Simulation summary

Task: estimate the hybrid DFT (HSE06) result for As substituting for Ga in wurtzite GaN (space group P63mc) (1 in 18) (remark: doubtful: it includes the strain energy of another functional's geometry).
Answer: substitution energy E_sub 4.43 eV

Task: estimate the AM05 result for a (100) slab of CoPt2Zr (space group #139) (film thickness 3.9 Å).
Answer: total magnetic moment per atom 0.38 μB per atom

Task: estimate the DFT-LDA result for the neutral Al vacancy (VAl) (site 3 of 4) in ordered Ga0.5Al0.5Te0.5Se0.5 (space group #156) (periodic cell with 48 atoms) (remark: doubtful).
Answer: total magnetic moment per cell 0.363 μ_B and highest spin magnetic moment among all atomic sites 0.047 μ_B

Task: estimate the AM05 result for the neutral Ag vacancy (VAg) in AgF6Fr2 (space group #225) (36-atom cell, chemical potentials of the pure elements) (remark: doubtful: it includes the strain energy of another functional's geometry).
Answer: formation enthalpy 6.69 eV

Q: What does LAK give for ordered SrAs1.5P1.5 (space group #8)?
A: The onset energy of strong light absorption (abs. coeff. 10/μm) is 1.998 eV, the 589 nm reflectivity is 31.70 %, the n at 589 nm is 3.489, the k at 589 nm is 0.531, the n at 193 nm is 1.858 and the k at 193 nm is 2.313.

Task: estimate the HISS+SOC result for a (100) slab of TeTi (space group #62) (film thickness 10.1 Å) (remark: doubtful).
Answer: calculated lowest direct bandgap 0.498 eV

Task: estimate the DFT (PBEsol) result for Br6CdCsSc (space group #149).
Answer: bulk modulus B0 14 GPa

Q: What does hybrid DFT (HSE06) give for a neutral Cu-on-Pt antisite defect (CuPt) in Cu5GePt2 (space group #55) (32-atom cell, chemical potentials of the pure elements) (remark: doubtful: it includes the strain energy of another functional's geometry)?
A: The formation enthalpy is 1.06 eV.